Task: estimate the DFT-LDA result for RuAu3 (Pm-3m) (remark: doubtful).
Answer: average DOS within approximately ±0.2 eV of the Fermi level 1.403 states/eV per atom